Simulation summary

Ag7In (Fmmm, #69), keeping the Ag7Al lattice by GGA-PBEsol => N(E) within ~0.2 eV of EF 0.274 states/eV per atom
In5GaAs3Sb3 (Pmm2, #25) by GGA-PBEsol => minimum optical phonon frequency ω_min at the Γ point (imaginary modes negative) 27.60 cm⁻¹, R at 589 nm 41.44 %, refractive index at 589 nm 3.904, refractive index at 193 nm 0.787, absorption index k at 193 nm 2.129
Cd2PbS3 (I4/mmm, #139), keeping the Cd2HgS3 lattice by r²SCAN => calculated band gap 0.00 eV
Cu2CoAl3 (P4/mmm, #123) by r²SCAN => total magnetic moment per atom 0.12 μB per atom